Calculated properties

When unstrained Al2S3 (wurtzite) is measured, the band gap is 4.1 eV (298 K). r2SCAN meta-GGA gives aluminum sulfide (Al₂S₃) [R3̄] (on the lattice of Cr2S3) a calculated band gap of 2.7 eV. LAK predicts that WAsF [P-6m2] (on the lattice of WPF) has a calculated band gap of 0.0 eV.